orthorhombic Al₄As₃Sb (I2₁2₁2₁), germanium substitutional on antimony (Ge_Sb), sublattice concentration 1/4 | r2SCAN | lattice constant a 5.754 Å | cell parameter along the b axis 5.770 Å | length of lattice vector c 23.24 Å | mean dopant–neighbour distance over the 4 closest atoms 2.472 Å | change in average atomic volume -1.202 %
(101̄0)-oriented trigonal gadolinium lanthanum oxide GdLa₂O₃ surface (P3̄m1), slab thickness = 12.2 Å | HSEsol (remark: doubtful: it includes the strain energy of another functional's geometry) | surface energy σ 1.19 J/m^2
rhombohedral Ru₅Ni₂ intermetallic (R3̄m) | r2SCAN | lattice constant a 2.646 Å | length of lattice vector c 44.48 Å | density 11.50 g/cm^3 | mean nearest-neighbour distance 2.603 Å | closest atom–atom distance 2.594 Å
Rb2KOCl (Cmcm), neutral Rb vacancy, 30-atom cell | r2SCAN+rVV10 | M_tot per cell 1 μ_B | largest single-site spin moment (m_max) 0.315 μ_B
(100)-oriented monoclinic Sr₄SbBr₅ surface (C2/m), slab thickness = 9.2 Å | sX-LDA | ionisation energy 4.04 eV
Ga3AlP2As2 (Cmm2), neutral P-on-Ga antisite (site 2 of 2), 32-atom cell | HISS | calculated max. energy gap near E_F 0.819 eV | calculated E_LUMO − E_HOMO 0.551 eV
V4WRu (P4/mmm), (101) surface, 11.3 Å film | PBEsol | surface energy σ 3.31 J/m^2
(100)-oriented monoclinic MgAl₂GeO₆ surface (C2/c), slab thickness = 7.9 Å | HSE06 | conduction band minimum below the vacuum level 3.63 eV
layered hexagonal MgMoN₂, erbium substitutional on molybdenum (Er_Mo), sublattice concentration 1/8 | PBEsol | lattice constant a 2.946 Å | length of lattice vector c 10.48 Å | mean dopant–neighbour distance over the 6 closest atoms 2.216 Å | change in average atomic volume 3.013 %
Zr2Pt9Sn (P4/mmm), Cu substituting for Pt (site 2 of 4), 1 in 18 | r2SCAN+rVV10 | DOS within ~0.4 eV of E_F 0.268 states/eV per atom
Mg6Ag5Sn (Immm), Sb substituting for Sn, 1 in 4 | WC | DOS within ~0.4 eV of E_F 0.275 states/eV per atom
monoclinic tantalum nickel telluride TaNi₂Te₃ (P2₁/m), 2D sheet, layer count 2 | r2SCAN+D3(BJ) | DOS within ~0.2 eV of E_F 0.423 states/eV per atom
tetragonal Ge₂Si (I4₁/amd), neutral silicon-site vacancy (V_Si), periodic cell with 30 atoms | r2SCAN | average outward displacement of the defect's nearest neighbors -0.261 Å | maximum host-atom displacement 0.265 Å
Na2CdGeO4 (I-4) | MACE-MPA-0 (machine-learned potential) | formation enthalpy -1.74 eV per atom
orthorhombic lutetium bismuth oxide LuBiO₃ (Pnma), titanium substitutional on bismuth (Ti_Bi), 25% Ti doping | r2SCAN | M_tot per cell 1 μ_B | largest single-site spin moment (m_max) 0.143 μ_B
tetragonal ruthenium cobalt silicide RuCo₄Si₅ (P4/mmm) | PET-OMat-S (machine-learned potential) | elastic constant C44 81.82 GPa | Poisson's ratio (Hill) 0.365 | longitudinal wave speed c_L in a polycrystal 6.429 km/s | speed of sound (shear waves, polycrystal) 2.961 km/s | Debye temperature (elastic) 444.0 K
VW3Cr4 (P4/mmm), (110) surface, 4.2 Å film | r2SCAN | mean nearest-neighbour distance 2.389 Å | distance between the top and bottom atomic planes of the slab 2.046 Å | closest atom–atom distance 2.320 Å
tetragonal La₂Pt₄AuSn₃ intermetallic (P4̄m2), neutral platinum-site vacancy (V_Pt) (site 3 of 3), periodic cell with 30 atoms | HSE06 | DOS within ~0.4 eV of E_F 0.510 states/eV per atom
orthorhombic scandium titanium nitride Sc₃TiN₄ (Cmmm) | r2SCAN | lattice constant a 6.259 Å | cell parameter along the b axis 8.834 Å | length of lattice vector c 3.122 Å
La2RuAlO6 (R-3), (11-20) surface, 8.3 Å film | HSE06 | largest single-site spin moment (m_max) 0.697 μ_B
orthorhombic La₂STe₂ (Cmc2₁), antimony substitutional on tellurium (Sb_Te) (10-fold site), sublattice concentration 1/12 | r2SCAN+D3(BJ)-ATM (remark: doubtful: it includes the strain energy of another functional's geometry) | energy of substitution 2.08 eV
cubic magnesium mercury telluride Mg₃HgTe₄ (P4̄3m) | PBEsol | Voigt–Reuss–Hill shear modulus 12.00 GPa | E_Hill 32.54 GPa | elastic constant C11 47.21 GPa | elastic constant C12 32.71 GPa | elastic constant C44 16.82 GPa | Poisson's ratio (Hill) 0.356
Ba3Zn4Si4 (Immm) | r2SCAN | DOS within ~0.4 eV of E_F 0.288 states/eV per atom
(010)-oriented monoclinic cadmium mercury telluride Cd₂HgTe₃ surface (Cc), slab thickness = 13.8 Å | optB88-vdW | conduction band minimum below the vacuum level 4.41 eV
CoFe intermetallic, (110) thin film, around 8 angstroms thick, outermost iron swapped out for platinum | r2SCAN | calculated bandgap energy 0.00 eV
monoclinic copper tin telluride Cu₂SnTe₃ (Cm), selenium substitutional on tin (Se_Sn), sublattice concentration 1/5 | r2SCAN | lattice constant a 7.535 Å | cell parameter along the b axis 12.88 Å | length of lattice vector c 4.315 Å | mean dopant–neighbour distance over the 4 closest atoms 2.930 Å | change in average atomic volume -0.634 %
tetragonal Al₄PAs₃ (I4̄2m), neutral aluminum antisite on the arsenic site (Al_As) (site 2 of 2), 64-atom cell, chemical potentials of the pure elements | LDA (remark: doubtful: it includes the strain energy of another functional's geometry) | E_f 3.96 eV
orthorhombic TiNbW₂Al₁₂ intermetallic (Pmmm) | r2SCAN | DOS within ~0.4 eV of E_F 0.323 states/eV per atom
tetragonal AgTaO₃ | r2SCAN | calculated bandgap energy 2.00 eV
trigonal titanium cobalt phosphide TiCo₂P₂ (P3̄m1), iron substitutional on cobalt (Fe_Co), 16.7% Fe doping | vdW-DF2 | DOS within ~0.4 eV of E_F 0.891 states/eV per atom
monoclinic HfAg₄Au₄ intermetallic (Cm) | MACE-MPA-0 (machine-learned potential) | V/N 18.2 Å³ per atom
rhombohedral magnesium cadmium sulfide Mg₂Cd₃S₅ (R3m), silver substitutional on magnesium (Ag_Mg) (site 1 of 2), sublattice concentration 1/8 | HSE06 (remark: doubtful: a hybrid seldom loses a moment, so this one has probably kept a false state from its start) | calculated max. energy gap near E_F 2.452 eV | calculated E_LUMO − E_HOMO 0.000 eV | M_tot per cell 0.000 μ_B | largest single-site spin moment (m_max) 0.000 μ_B